DFT results

Cu6La2Sr, (10-10)-cut slab, t_film ≈ 13 Å, surface ∥ parent {11-20}_hex, Ag replacing the outermost Cu
functional: DFT-HSE06
work function: 3.47 eV